## InGaZnO<sub>4</sub> (amorphous, quench rate = 3 K/ps), Zn atom (bonded to 5 O at 1.92 to 2.38 Å), defect-free, quenched sample 3
HSE06 on r2SCAN geometries results
remark: such values missed their lab check; a learned potential made the glass
electric quadrupole interaction constant C_Q(⁶⁷Zn): -22.8 MHz